1. Rb2SiF6 (Fm-3m), lattice fixed to that of Cs2SiF6: GGA-PBEsol me* 0.56 m_0
2. NaGaO2 (R-3m): optB88-vdW me* 0.23 m_0
3. SrB2PtO6 (R-3), -3.6% isotropic strain within the (0001) plane: GGA-PBEsol me* 2.35 m_0
4. CdHg2ZnS4 (Ama2): r²SCAN me* 0.09 m_0
5. AgCNSe (Pnnm), +2.4% isotropic strain within the (010) plane: r²SCAN me* 0.47 m_0
6. GeSi4C5 (P3m1): LDA me* 0.36 m_0
7. RbKAgP (P21/m): MVS me* 0.42 m_0
8. SrGe2I6 (C2/m), +1% isotropic strain within the (001) plane: LDA me* 0.43 m_0